- Pb4Te3S (space group #221): PBE (remark: doubtful: the cell and its end members may not have kept one structure) enthalpy of mixing ΔH_mix from the Fm-3m end members PbTe and PbS 56.55 meV/atom
- Pb4TeS3 (space group #221): PBE (remark: doubtful: the cell and its end members may not have kept one structure) enthalpy of mixing ΔH_mix from the Fm-3m end members PbTe and PbS 70.81 meV/atom